We ran GGA-PBEsol on a neutral C-on-N antisite defect in CNTa2 in Cmc21, orthorhombic (32 atoms/cell) and found that its near-Fermi-level density of states (DOS, window half-width ≈ 0.4 eV) is 0.536 states/eV per atom.